{"compound": "tetragonal Ca₅Zn₄Ga", "space_group": "P4/mmm", "system": "(101) facet, 7.1 Å film", "method": "r²SCAN", "WF [eV]": 3.12}
{"compound": "monoclinic Sn₂Mo₂S₇Te", "space_group": "Cm", "system": "Nb_Mo, 1 in 6", "method": "r²SCAN+D3(BJ)", "remark": "doubtful: it includes the strain energy of another functional's geometry", "energy of substitution [eV]": -1.11}
{"compound": "monoclinic CdHgMg₄S₄Se₂", "space_group": "Pm", "method": "GGA-PBEsol", "conduction-band effective mass [m_0]": 0.15}
{"compound": "monoclinic Mo₂Re₂S₅Te₃", "space_group": "Pm", "system": "Cl_S (site 4 of 5), 1 in 10", "method": "HSE", "remark": "doubtful: it includes the strain energy of another functional's geometry", "energy of substitution [eV]": 0.74}